formula; system; theory; remark; result
hydroxylated α-cristobalite SiO2(101) (single silanols, 4.9 OH/nm²); "C atom (in C6H17N3Zr; bonded to 3 H and N; one of 5 alike) of the adsorbed product of the step O-Zr(NMe2)3* + O → O-Zr(NMe2)2(NMeCH2)* + OH (earlier: Zr(NMe2)4 binds at O-H and loses NMe2 as HNMe2), coverage 0.61 per nm²"; r²SCAN+rVV10; the product may have lower forms; "carbon–hydrogen bond length 1.10 Å; carbon–nitrogen bond length 1.45 Å; vertical offset Δz from the highest non-H atom of the pre-adsorption surface 2.1 Å"
wurtzite ZnO(10-10) face after fluorination to 11.9 F atoms per nm²; C atom (bonded to H, O and 2 C) of intact adsorbed iPrOH, coverage 0.75 per nm²; r²SCAN+rVV10; "the surface is metastable, as it has a lower form; a bond of the surface opens"; "carbon–hydrogen bond length 1.09 Å; carbon–oxygen bond length 1.47 Å; bonded C–C distance 1.51 Å; vertical offset Δz from the highest non-H atom of the pre-adsorption surface 2.3 Å"
amorphous HfO2 surface at a coverage of 6.7 OH per nm²; "C atom (bonded to 3 H and Si; one of 3 alike) of intact adsorbed SiMe3(OH), coverage 0.84 per nm²"; r²SCAN+rVV10; one small patch, and a learned potential made the glass; "carbon–hydrogen bond length 1.09 Å; carbon–silicon bond length 1.87 Å; vertical offset Δz from the highest non-H atom of the pre-adsorption surface -0.8 Å"
W(110) (clean surface); "C atom (in C4H10AlO; bonded to 3 H and Al) of the adsorbed product of the step AlMe2(OiPr) → AlMe(OiPr)* + Me*, coverage 0.88 per nm²"; r²SCAN+rVV10; the product may have lower forms; "carbon–hydrogen bond length 1.09 Å; carbon–aluminum bond length 1.96 Å; vertical offset Δz from the highest non-H atom of the pre-adsorption surface 4.1 Å"
bare (0001) β-Si3N4; "C atom (in C5H5; bonded to H and 2 C, and to Si of the surface) of reacted MgCp2 (split into C5H5Mg (on N and Si) and C5H5 (on Si)), coverage 0.67 per nm²"; r²SCAN+rVV10; "the surface is metastable, as it has a lower form; other products may be lower"; "carbon–hydrogen bond length 1.10 Å; shortest C–C bond length 1.49 Å; longest C–C bond length 1.50 Å; bond length between adsorbate C and surface Si 1.92 Å; vertical offset Δz from the highest non-H atom of the pre-adsorption surface 1.5 Å"
clean α-Al2O3(1-102) surface; C atom (bonded to H and 2 C) of intact adsorbed acetylacetone (enol), coverage 0.82 per nm²; r²SCAN+rVV10; at best metastable, as a reacted form is lower; "carbon–hydrogen bond length 1.08 Å; shortest C–C bond length 1.36 Å; longest C–C bond length 1.43 Å; vertical offset Δz from the highest non-H atom of the pre-adsorption surface 2.8 Å"
Si0.5Ge0.5(100)-(2×1) slab whose dimer atoms each carry one H; "C atom (in C4H9O; bonded to 3 H and C; one of 3 alike) of reacted tBuOH (split into C4H9O (on Si) and H (on Ge)), coverage 0.82 per nm²"; r²SCAN+rVV10; "one random arrangement of the alloy; other products may be lower"; "carbon–hydrogen bond length 1.09 Å; bonded C–C distance 1.52 Å; vertical offset Δz from the highest non-H atom of the pre-adsorption surface 3.1 Å"
Mo(110) (clean surface); "C atom (in C14H20HfO; bonded to H, 2 C and Hf, and to Mo of the surface) of reacted Hf(MeCp)2Me(OMe) (rearranged), coverage 0.65 per nm²"; r²SCAN+rVV10; other products may be lower; "carbon–hydrogen bond length 1.11 Å; shortest C–C bond length 1.42 Å; longest C–C bond length 1.43 Å; carbon–hafnium bond length 2.55 Å; bond length between adsorbate C and surface Mo 2.67 Å; vertical offset Δz from the highest non-H atom of the pre-adsorption surface 2.8 Å"
bare (111) slab of bixbyite-phase In2O3; "C atom (bonded to 3 H and N; one of 2 alike) of intact adsorbed SiMe3(NMe2), coverage 0.56 per nm²"; r²SCAN+rVV10; -; "carbon–hydrogen bond length 1.09 Å; carbon–nitrogen bond length 1.48 Å; vertical offset Δz from the highest non-H atom of the pre-adsorption surface 1.5 Å"
Ta(110) (clean surface); "C atom (in C8H13Pt; bonded to H and 2 C, and to 3 Ta of the surface) of reacted Pt(MeCp)Me3 (split into C8H13Pt (on Ta) and CH3 (on Ta)), coverage 0.81 per nm²"; r²SCAN+rVV10; other products may be lower; "carbon–hydrogen bond length 1.15 Å; shortest C–C bond length 1.51 Å; longest C–C bond length 1.54 Å; shortest C–Ta bond length to the surface 2.25 Å; longest C–Ta bond length to the surface 2.66 Å; vertical offset Δz from the highest non-H atom of the pre-adsorption surface 1.8 Å"
hydroxylated monoclinic ZrO2(-111) surface (4.5 bridging OH/nm²); "C atom (in C16H41HfN4; bonded to 3 H and C; one of 8 alike) of reacted Hf(NEt2)4 (turned into C16H41HfN4 (with H from the slab, on O)), coverage 0.56 per nm²"; r²SCAN+rVV10; other products may be lower; "carbon–hydrogen bond length 1.09 Å; bonded C–C distance 1.53 Å; vertical offset Δz from the highest non-H atom of the pre-adsorption surface 6.3 Å"